Calculated properties

| crystal | case | method | remark | Si 2p chemical shift due to initial-state effects, relative to the same atom in the defect-free system [eV] | final-state contribution to the Si 2p core-level shift relative to the same atom without the defect [eV] |
|---|---|---|---|---|---|
| Si3N4/Si(001) | Si atom (bonded to 4 N at 1.72 Å; 2.3 Å from the defect's centre; 1.0 Å into the amorphous Si3N4 from the interface) at interstitial H (charge 0; spin moment 1 μB; 0.3 Å into the Si from the interface) in a stack | PBEsol ΔSCF on HSE06 geometries | atoms' shifts narrowly missed their lab check; one small model of the interface; the H stays a proton, with its electrons on the stack's own atoms; the frozen core made Si's shifts 12% too large in test molecules | 0.07 | -0.04 |